Calculated properties

| Crystal | Space group | Functional | Plasma frequency [eV] | Square root of the mean-square Fermi velocity [×10⁵ m/s] | ρλ [×10⁻¹⁶ Ω m²] | Minimum unscreened plasma frequency [eV] | Drude plasma energy (maximum over directions) [eV] | ρλ product along the best axis [×10⁻¹⁶ Ω m²] |
|---|---|---|---|---|---|---|---|---|
| Ca1 Cu1 In2 | Cmcm, No. 63 | r2SCAN meta-GGA | 4.50 | 7.70 | 19.9 | 4.07 | 5.05 | 16.3 |